DFT results

According to PBEsol, a nanosheet of copper aluminium ditelluride (uniaxial strain εyy = +3%, y in-plane and ⊥ shortest lattice vector) has an electron affinity of 3.72 eV.

At the LDA level, a nanosheet of zirconium tin sulfide (ZrSnS4) shows an electron affinity of 6.50 eV.

At the PW91 level, a nanosheet of gallium monotelluride (constrained to the GaSe lattice) shows an electron affinity of 3.68 eV.

At the PBEsol level, a nanosheet of molybdenum(IV) selenide (biaxial strain ε∥ = +1.5%) shows an electron affinity of 4.02 eV.

According to LDA, a sheet of HfPtSSe3 (remark: doubtful) has an electron affinity of 5.13 eV.

According to LDA, a sheet of BiSb3S6 has an electron affinity of 5.46 eV.

According to PW91, a nanosheet of gallium monosulfide has an electron affinity of 4.00 eV.

According to MS2, a nanosheet of GeSSe (remark: doubtful) has an electron affinity of 5.82 eV.